With LAK on r2SCAN geometries, we obtain for an O atom (bonded to 1 In and 2 Ga; 3.04 Å from the defect) at interstitial H (charge -1; as a hydroxyl; nearest metals Zn at 2.5 Å, Ga at 2.8 Å, In at 2.9 Å, Zn at 3.0 Å and Ga at 3.1 Å) in InGaZnO4 (amorphous, quench rate = 270 K/ps) (remark: such values missed their lab check; a learned potential made the glass; metals trap two of the electrons, and in HSE06 such forms are almost never as stable as charge +1; includes a lasting rearrangement of the glass) a quadrupole coupling C_Q of ¹⁷O of 4.84 MHz.